Computed values

Q: What does r2SCAN give for a 2D sheet of stannous sulfide (remark: doubtful: it relaxed to a cell whose proportions differ from the given one's by over 8%)?
A: The VBM depth below vacuum is 4.99 eV.

Q: What does HSE06 give for a sheet of GeBi2Te4 (+0.5% biaxial strain in its plane) (remark: doubtful)?
A: The VBM depth below vacuum is 4.81 eV.

Q: What does PBE give for a 2D sheet of AlIn$_4$GaS$_6$ (on the lattice of AlIn4GaSe6) (remark: doubtful)?
A: The VBM depth below vacuum is 5.97 eV.

Task: estimate the PBE+SOC result for a sheet of SbNbC2 (-2.4% uniaxial strain in its plane, at right angles to a shortest lattice vector) (remark: doubtful).
Answer: VBM depth below vacuum 5.76 eV

Q: What does r2SCAN give for a 2D sheet of Ga$_6$Te$_3$Se$_2$S (+6% uniaxial strain along a shortest lattice vector) (remark: doubtful)?
A: The VBM depth below vacuum is 5.79 eV.

Task: estimate the r2SCAN result for a 2D sheet of tin(II) oxide.
Answer: VBM depth below vacuum 5.78 eV

Q: What does revPBE give for a 2D sheet of InGaSe$_2$ (+2% uniaxial strain along a shortest lattice vector) (remark: doubtful)?
A: The VBM depth below vacuum is 5.82 eV.

Task: estimate the PBEsol result for a 2D sheet of boron nitride.
Answer: VBM depth below vacuum 5.90 eV

Task: estimate the HSE03 result for a 2D sheet of stannic selenide (on the lattice of SnS2).
Answer: VBM depth below vacuum 6.01 eV

Q: What does LAK give for a sheet of PtSe2 (-0.5% uniaxial strain in its plane, at right angles to a shortest lattice vector)?
A: The VBM depth below vacuum is 5.98 eV.

Q: What does PBE give for a 2D sheet of ScSb$_3$SeTe$_5$ (remark: doubtful)?
A: The VBM depth below vacuum is 5.12 eV.

Task: estimate the LDA result for a 2D sheet of ScBiSe$_2$Te (remark: doubtful).
Answer: VBM depth below vacuum 6.36 eV

Task: estimate the MS2 result for a 2D sheet of hafnium(IV) sulfide.
Answer: VBM depth below vacuum 6.67 eV

Task: estimate the rev-vdW-DF2 result for a sheet of WTe2.
Answer: VBM depth below vacuum 4.73 eV

Q: What does PBEsol give for a 2D sheet of Mg$_2$PBr (remark: doubtful)?
A: The VBM depth below vacuum is 4.40 eV.

Q: What does HSE06 give for a 2D sheet of SbAlSe$_2$Te (remark: doubtful)?
A: The VBM depth below vacuum is 5.19 eV.

Q: What does SCAN give for a 2D sheet of AsSbS$_3$ (remark: doubtful)?
A: The VBM depth below vacuum is 5.88 eV.

Q: What does WC+SOC give for a 2D sheet of HfSSe?
A: The VBM depth below vacuum is 5.71 eV.

Q: What does PBEsol+D3(BJ) give for a sheet of BiSbTe3?
A: The VBM depth below vacuum is 4.97 eV.

Task: estimate the HSE06@PBE result for a 2D sheet of gallium monoselenide (-0.8% biaxial strain in its plane).
Answer: VBM depth below vacuum 6.37 eV

Task: estimate the PBE result for a 2D sheet of ScGe$_2$SbS$_5$ (remark: doubtful).
Answer: VBM depth below vacuum 6.59 eV

Q: What does HSE06@PBE give for a sheet of Sb2Te3 (+1% biaxial strain in its plane)?
A: The VBM depth below vacuum is 5.28 eV.

Q: What does LDA give for a sheet of ZrSnS4 (-1% uniaxial strain in its plane, at right angles to a shortest lattice vector)?
A: The VBM depth below vacuum is 6.64 eV.

Task: estimate the HSE06 result for a 2D sheet of stannous selenide.
Answer: VBM depth below vacuum 4.86 eV